1. YRuSb2 (100) (P4/nmm), d_slab = 13.0 Å: HSE06 computed band gap 0.00 eV
2. Ga7As5Sb2 (R3m), zinc dopant on a gallium site (ZnGa) (site 6 of 7), Zn doping level: 3.57%: PBEsol computed E_LUMO − E_HOMO 0.000 eV
3. Fe3O4 (I41/amd): HSE06 largest on-site spin moment 4.016 μ_B; vs measured: Fe3O4 (Fd-3m): ordered moment = 3.82 μB (for Fe, A site, polarized neutron diffraction)
4. Ir2CoZn, (110)-oriented film, ~8 Å thick: LDA magnetic moment per atom 0.34 μ_B/atom
5. YRuSi (P4/nmm), palladium dopant on a ruthenium site (PdRu), site fraction 1/8: r2SCAN density of states N(E) averaged over approximately EF ± 0.4 eV 0.554 states/eV per atom
6. Ag3Al4 (R-3m), (10-11) surface, 7.6 Å film: v2-sregTM vacuum work function 4.31 eV
7. CuSbF6 (P-31c), silver dopant on a copper site (AgCu), site fraction 1/6: SOGGA density of states N(E) averaged over approximately EF ± 0.4 eV 0.532 states/eV per atom
8. Ti3Sn2N5 (100) (C2/m), d_slab = 10.0 Å: LDA vacuum work function 4.15 eV